Simulation summary

MACE-MPA-0 (machine-learned potential) run on triclinic BaAl2SiSe6 (space group P1, no. 1), under biaxial strain of +2.4% in the (010) plane, other dimensions fixed finished: strain-induced change in total energy = 5.905 meV per atom, average in-plane normal stress (+ tensile, − compressive) = 1.333 GPa
SevenNet-0 (machine-learned potential) run on rhombohedral Ba3Lu4O9 (space group R32, no. 155), under biaxial strain of +2% in the (0001) plane, other dimensions fixed finished: strain-induced change in total energy = 10.78 meV per atom, average in-plane normal stress (+ tensile, − compressive) = 5.043 GPa
vdW-DF2 run on rhombohedral ZrS2 (space group R-3m, no. 166), under biaxial strain of +3% in the (0001) plane, other dimensions fixed finished: strain-induced change in total energy = 19.64 meV per atom, average in-plane normal stress (+ tensile, − compressive) = 3.881 GPa
LDA run on tetragonal Ga2Te3 (space group I4_1md, no. 109), +1.5% biaxial strain parallel to (001) finished: strain-induced change in total energy = 2.767 meV per atom, average in-plane normal stress (+ tensile, − compressive) = 0.902 GPa
SevenNet-l3i5 (machine-learned potential) run on half-Heusler LiZnAs (space group F-43m), -1% uniaxial strain along [110] finished: strain-induced change in total energy = 0.445 meV per atom, applied uniaxial stress (σ > 0 for tension) = -0.803 GPa
PET-OMat-S (machine-learned potential) run on cubic LaNiBi (space group F-43m, no. 216), under +1.2% shear between [001] and [110] finished: strain-induced change in total energy = 0.292 meV per atom, σ_shear = 0.305 GPa
SevenNet-0 (machine-learned potential) run on NiAuSn (space group I4/mmm), +1.5% uniaxial strain along [100], other dimensions held finished: strain-induced change in total energy = 2.031 meV per atom, applied uniaxial stress (σ > 0 for tension) = 2.397 GPa
MACE-MPA-0 (machine-learned potential) run on Cd4Zn2SeS3Te2 (space group C2), -3% biaxial strain in the (001) plane finished: strain-induced change in total energy = 7.735 meV per atom, average in-plane normal stress (+ tensile, − compressive) = -1.484 GPa